Computed values

With r²SCAN, we obtain for NiAl(110)/WC-type TaN(0001) CSL heterointerface (Ta-terminated TaN) with interstitial H (one solute atom per 1.51 nm², with TaN strained 1.5% and -0.6% to fit a 13:20 surface-cell match at 16.1° rotation) (remark: not checked against measurements; an idealized interface, with no sites tried inside the TaN; the host has moments that may be an artifact; the conductor would break within itself first) an energy to move a solute from an interstitial site in bulk NiAl to the NiAl fracture surface (negative if bound) of -1.20 eV.
With r²SCAN, we obtain for interstitial C segregated to the NiAl(110)/3C-SiC(111) interface with Si termination of the SiC (one solute atom per 1.16 nm², with SiC strained 1.4% and -0.6% to fit a 10:14 surface-cell match at 10.9° rotation) (remark: not checked against measurements; an idealized interface, with no sites tried inside the SiC) an energy to move a solute from an interstitial site in bulk NiAl to the NiAl fracture surface (negative if bound) of -2.10 eV.